Calculated properties

α-quartz SiO$_2$, defect pair of interstitial copper and silicon-site carbon (Cu$_{i}$–C$_{Si}$), charge +2, spin 1/2, about C1 symmetry, nucleus: O with 2 Si at 1.62 to 1.64 Å, 2.49 Å from the atom with the most spin | HSE06 | ¹⁷O isotropic hyperfine coupling constant -6.58 MHz | oxygen-17 anisotropic hyperfine constant b, defined by A∥ = a + 2b -1.81 MHz | ¹⁷O quadrupolar coupling constant C$_Q$ -4.90 MHz | η 0.71 | Voronoi spin population of the atom 0.007 electrons | s-projected spin magnetization within the atom's PAW sphere 0.001 electrons